DFT results

BaBr2H4O2(001) (C2/c, No. 15), 3.8 Å film
functional: PBEsol
electron affinity: 1.9 eV

AsBiSe(110) (Pnma, No. 62), 3.5 Å film
functional: mBEEF
electron affinity: 4.8 eV

Hf2PtSe4Te2 (Cm), sheet, 1 layer
functional: optB88-vdW
remark: doubtful
electron affinity: 4.7 eV

Al2GaP2Sb(010) (Cm, No. 8), 8.0 Å film
functional: PBEsol
electron affinity: 4.3 eV

Ga3PAs2 (C2), (100) surface, 17.8 Å film
functional: HSE06
electron affinity: 3.9 eV

Ge3Si2 (I41/amd), (001) surface, 13.9 Å film, hydrogen-capped
functional: r2SCAN
electron affinity: 3.7 eV

GaInSe3 (P21/m, No. 11), two-dimensional crystal, 2 layers
functional: HSE12
electron affinity: 4.6 eV

AuCuF6(11-20) (R-3, No. 148), 10.6 Å film
functional: HSE06
remark: doubtful
electron affinity: 8.5 eV